DFT results

According to PBEsol ΔSCF on HSE06 geometries, an In atom (bonded to 5 O at 2.07 to 2.26 Å and 1 Cl at 2.61 Å; bonded to the added Cl; 1.8 Å into the amorphous InGaZnO4 from the interface) at an O vacancy with added 2 Cl (charge 0; 1.9 Å into the amorphous InGaZnO4 from the interface) in a stack of simulation model 2 of a non-crystalline SiO2 layer over non-crystalline InGaZnO4 (remark: atoms' shifts narrowly missed their lab check; one small model of the interface; includes a wider rearrangement of the stack) has an In 3d core-level shift (CLS) referenced to the same atom in the defect-free cell of 0.57 eV, an In 3d core-level shift in the initial-state approximation, with respect to the same atom in the absence of the defect of 0.64 eV and a ΔEB^final(In 3d), screening term only, vs. the same atom without the defect of -0.07 eV.
According to HSE06 hybrid DFT, a nearest-neighbor V_O–V_O pair in theta-Al2O3 (C2/m, no. 12) (charge -1, spin 1/2, on the O site with 3 Al at a mean 1.83 Å and the O site with 3 Al at a mean 1.79 Å, about C1 symmetry, nucleus: Al with 6 O at 1.84 to 2.04 Å, 5.28 Å from the atom with the most spin) has a ²⁷Al CQ of 3.44 MHz, an asymmetry parameter of the electric-field-gradient (EFG) tensor of 0.27, a Voronoi spin population of the atom of 0.006 electrons, a s-orbital spin population in the atom's PAW sphere of 0.005 electrons and a PAW-sphere p spin population of the atom of 0.002 electrons.
According to rev-vdW-DF2, the band of the Si-O stretch of OH bonded to Si (mixed with the bend of OH bonded to Si; motion of the slab's own bonds; the lower in wavenumber of 2 such; one mode per cell) at the reacting site after the step Hf-O-H* + SiMe3(NMe2) → Hf-O-SiMe3* + HNMe2 (earlier: HfCl4 binds at O-H and loses Cl as HCl, then H2O replaces the grafted group's Cl with OH, releasing HCl (three times)) on α-cristobalite SiO2(101) with 4.9 single silanols per nm² (1.6 nm² cell) (remark: not checked against measurements; another conformer than in r2SCAN+rVV10; the product may have lower forms) has an integrated IR absorption intensity per cell, polarised along the surface normal of 17 km/mol.
According to HSE06 on r²SCAN geometries, an O atom (bonded to 1 In and 3 Zn; 2.95 Å from the defect) at an O vacancy holding one H (charge -1; as H on metal; the missing O was bonded to 1 In, 1 Ga and 2 Zn; nearest metals Ga at 1.5 Å, Zn at 1.9 Å, In at 2.0 Å, Zn at 2.7 Å and Zn at 2.8 Å) in amorphous In-Ga-Zn-O (In:Ga:Zn = 5:1:6) (remark: such values missed their lab check; a learned potential made the glass; it may ionize in a larger cell; metals trap two of the electrons, and in HSE06 such forms are almost never as stable as charge +1) has a nuclear quadrupole coupling constant C_Q of ¹⁷O of -0.76 MHz.
At the PBEsol + SOC + Landauer transport level, F at the Σ9 (114)[1-10] symmetric tilt grain boundary in bcc W (interstitial, 2.35 solute atoms per nm²) (remark: the same calculation in r2SCAN missed its lab check on pure metals' clean boundaries; the functionals differ widely on the added resistance; may not be converged) shows a ΔRA relative to the clean boundary of 0.23 fΩ m², an areal resistance of 1.83 fΩ m², a 1 − T̄ (T̄ = mean electron transmission probability) of 59.6 % and an areal Landauer conductance of 0.3260 ×10¹⁵ S/m².
According to r²SCAN-D4//ωB97X-D3(BJ), the gas-phase dissociative ionization e⁻ + Ti(vinyl)(NMe2)3 → Ti(NMe2)3⁺ + C2H3 + 2 e⁻ (remark: not checked against measurements) has a 0 K thermochemical threshold energy of 8.50 eV.
At the PBEsol (partly with r²SCAN force constants) + T-matrix and Boltzmann transport level, Ti on In's site in wurtzite InN (P63mc) (charge +1, no free-carrier scattering, 1e20 defects/cm³, averaged over directions) (remark: the same calculation in r2SCAN missed its lab check on dopants that give free carriers; from a small supercell, whose images affect the defect strongly; the host's gap nearly or wholly closes in this functional) shows a lattice thermal conductivity κL at 300 K in the mass-only approximation for defect scattering of 74.6 W/m-K.
According to r2SCAN meta-GGA, Ga on Si's site near the interface of Si3N4 on the polar faces of GaN (4.0 Å into the amorphous Si3N4 from interface 1, the Ga face, (0001), of GaN against Si3N4, at a site bonded to 4 N) (remark: one site in one model; its rebonding leaves an atom further out short of a bond; involves a charge at which the stack's own anions bond to each other; the same calculation in HSE06 missed its lab check) has an effective correlation energy U_eff at charge state 0 of -2.27 eV.
According to PBEsol on r²SCAN geometries, one impact of a neutral 25 eV F atom on Si(100)-(2×1), with one Br on each dimer atom (incident along the normal, on a line that passes 0.93 Å from Br 2.1 Å above the top and 0.70 Å from Si at the top, slab at 0 K, at the moment of the greatest force on the projectile) (remark: not checked against measurements; one trajectory, not a mean) has a potential energy referenced to the undisturbed surface and a distant projectile of 12.36 eV.
According to ωB97M-V/SMD//B3LYP-D4, the first intermediate in the aqueous cleavage of the Ge-Ge bond of Ge(OH)3-GeH3 (a cluster model of germanium) by acid hydrolysis with H3O⁺ (3 further explicit waters, etchant at 1 mol/L, associative path; at this point: adduct) has a Ge(central)–Ge(leaving) Wiberg index of 0.91, an IAO charge on the central Ge atom of 1.31 e and an IAO partial charge of the leaving germanium atom of 0.32 e.
At the HSE06 hybrid DFT level, an O vacancy near the interface of SiO2 on Si3N4 (model 2) (0.6 Å into the amorphous SiO2 from interface 1, at a site bonded to 2 Si) (remark: one site in one model; a metastable level; this method missed its lab check) shows a thermodynamic transition level ε(+1/0) relative to the valence band maximum of amorphous SiO2 of 3.38 eV and an Ec − E(+1/0), amorphous SiO2 of 4.09 eV.
According to r²SCAN+rVV10, the reaction La-O + CH3OH → La-OCH3 + H-O of one molecule with one La-O bond in LaAlO3 (amorphous) (at one 2.33 Å bond picked as typical, with the attacked La bonded to 7 O, and the leaving O to 1 Al and 2 La at angles of 98° and 131° to the bond, with the molecule beside it, before it reacts) (remark: a learned potential made the glass; other bonds change too) has a La(attacked)–O(leaving) distance of 2.39 Å, a La–O_mol distance at the attacked La of 2.77 Å, a r(O_mol···H_transferred) of 1.08 Å and a r(leaving O···transferred H) of 2.87 Å.
According to r²SCAN on r²SCAN+rVV10 geometries, one He atom in Ta3N5 (amorphous) (at one cell's lowest site, centred 2.6 Å from the nearest atom of the undisturbed glass, closest contact He to N 2.61 Å) (remark: not checked against measurements; a learned potential made the glass) has an insertion energy (from the gas phase, negative when bound) of 0.19 eV.
According to HSE06 hybrid DFT, W on Ge's site in rutile GeO2 (P42/mnm) (charge +1, spin 1/2, about D2h symmetry, nucleus: W with 6 O at 1.92 to 1.94 Å, part of the defect and with the most spin) (remark: transition-metal guests' couplings missed their lab check; much of the isotropic part may be the PAW potential's error; the PAW potential made test molecules' isotropic parts too large; the orbital term is left out, and may be large; the isotropic part lacks core polarization; in a test radical the isotropic part was over 25% off the all-electron value) has a ¹⁸³W isotropic hyperfine coupling constant of -88.5 MHz.
At the r2SCAN meta-GGA level, Sn at the coincidence interface of Ir(111) with Ti-terminated TiN(111) (substituting on the most open Ir site, one solute atom per 1.02 nm², matched at 16:13 surface cells, rotated by 13.9°, TiN strained by 0.8% and 0.8%) (remark: not checked against measurements; an idealized interface, with no sites tried inside the TiN) shows a segregation energy relative to a substitutional site in bulk Ir (negative = favorable segregation) of 0.25 eV.
At the LAK ΔSCF on r²SCAN geometries level, an O atom (bonded to 3 Hf at 1.98 to 2.17 Å; 3.7 Å from the defect's centre; 4.4 Å into the monoclinic HfO2(010) from the electrode's outer plane) at C on O's site (1.3 Å outside the electrode's outer plane) in a stack of monoclinic HfO2(010) with platinum(111) top and bottom electrodes (remark: atoms' shifts narrowly missed their lab check; one small model of the interface; atoms move off their sites; the oxide's binding energies are probably too high) shows an O 1s BE (vs. EF, calibrated to one measured line) of 530.16 eV.
According to r2SCAN meta-GGA, an Ir_Zr center in monoclinic ZrO2 (net spin 0 μB at charge -1 and 1 μB at charge -2) (remark: a lower electronic state was found; one charge is never the lowest (negative U); one vibration describes it poorly; such values missed their lab check) has a Huang–Rhys factor for lattice relaxation after the charge-state change -2 → -1, evaluated in charge state -1 of 110, an effective phonon energy ħΩ in charge state -1, along the -1/-2 configuration coordinate of 25 meV and an effective phonon energy ħΩ in charge state -2, along the -1/-2 configuration coordinate of 17 meV.
At the HSE06 hybrid DFT level, a nearest-neighbor Ca_Ga–V_O pair in β-Ga2O3 (C2/m, no. 12) (on the O site with 3 Ga neighbours at a mean 1.91 Å and the Ga site with 6 O neighbours at a mean 2.00 Å, net spin 0 μB at charge +1 and 1 μB at charge 0) (remark: one charge is never the lowest (negative U); one vibration describes it poorly; the host also self-traps holes; such barriers missed their lab check, and real ones can be far lower) shows a classical hole trapping barrier from configuration-coordinate potential energy curves, defect charge 0 before capture of 0.62 eV.
At the r2SCAN meta-GGA level, a nearest-neighbor B_Si–Y_Hf pair in hafnon (HfSiO4) (in its lowest form at each charge) (remark: not checked against measurements) shows a relaxation volume of the defect with charge 0 of 5.4 Å^3, a formation energy sensitivity to equibiaxial tensile strain in the (001) plane for the defect with charge 0, ∂E_form/∂ε of -79 meV/%, a strain derivative of the defect formation energy for uniaxial stress along [100] (tensile strain positive), charge state 0, minimum over defect orientations of -63 meV/% and a rate of change of the formation energy with uniaxial-stress tensile strain along [100], q = 0, highest value over orientations of -12 meV/%.
According to HSE06 on r²SCAN geometries, an O atom (bonded to 3 Ga at 1.87 to 1.96 Å) in a-Ga-Zn-O (cation ratio Ga:Zn = 2:1) (defect-free, quenched sample 4) (remark: such values missed their lab check; a learned potential made the glass) has a nuclear quadrupole coupling constant C_Q of ¹⁷O of 5.39 MHz.
According to HSE06 hybrid DFT, Co on Zn's site in MgZnSe2 (P-4m2) (an ordered alloy) (remark: less sure for a partly filled d or f shell; a charge may not be stable; the host's gap may be too narrow; this method missed its lab check) has a transition level ε(-/0) measured from the VBM of 2.90 eV and a transition level ε(-/0) measured down from the CBM of 0.04 eV.
According to harmonic transition-state theory on optB88-vdW//rev-vdW-DF2, scission of Mo(CO)6* into Mo(CO)5* and CO* on Si-terminated MoSi2 (112) in its tetragonal form, precovered with 3.6 N(CH3)2 per nm² (1.65 nm² cell) (remark: the same calculation in rev-vdW-DF2 missed its lab check on clean surfaces' barriers; may be too fast, as any rise to the separated fragments isn't counted) has a log10 of the forward rate constant in s⁻¹ at 200 °C of -8.6, a log10 of the forward rate constant in s⁻¹ at 300 °C of -5.5, a log10 of the forward rate constant in s⁻¹ at 400 °C of -3.3 and a log₁₀ of the reaction probability per gas-surface collision at 300 °C, without blocking by the layer of -17.2.
At the r2SCAN meta-GGA level, a Ga atom (bonded to 5 O; 3.86 Å from the defect) at interstitial H (charge -1; as H on metal; nearest metals Zn at 1.6 Å, In at 2.4 Å, Ga at 2.9 Å, In at 3.0 Å and In at 3.0 Å) in amorphous In-Ga-Zn-O (In:Ga:Zn = 4:1:1) (remark: such values missed their lab check; a learned potential made the glass; usually not the lowest form at this charge) shows a ⁷¹Ga quadrupole coupling constant (C_Q) of 16.2 MHz and an EFG tensor asymmetry of 0.10.
According to optB88-vdW//rev-vdW-DF2, NHN_ads on rhodium (100) (remark: the same calculation in rev-vdW-DF2 missed its lab check) has an E_f (vs. NH3(g), H2(g)) of 0.74 eV.